DFT results

When La2 Mn1 Ni3 Si4 (space group P-4m2, #115) is calculated with HSE06 (remark: doubtful), the volume is 16.8 Å³ per atom.

When Cr1 Pt4 Rh1 (space group Cm, #8) is calculated with PBEsol, the volume is 14.3 Å³ per atom.

When In1 La1 Se1 Te2 Zn1 (space group Pm, #6) is calculated with HSE06, the volume is 34.8 Å³ per atom.

We ran PBEsol on Ni2AuIn (space group P6mm) and found that its volume is 15.9 Å³ per atom.